DFT results

[DFT-PBEsol] Cs₂Pb₂Cl₅Br [#65], applied [010]–[100] shear of +1.5%: mean nearest-neighbour (NN) spacing = 2.983 angstrom, shortest Cl–X distance (X in the first shell) = 2.812 angstrom, longest Cl–X distance (X = first-shell neighbor) = 2.835 angstrom
[DFT-PBEsol] Sr₄As₂O [#139], same cell size and shape as Ba₄As₂O: mean nearest-neighbour (NN) spacing = 2.897 angstrom, mean Sr-site bond distance (CN = 2) = 2.857 angstrom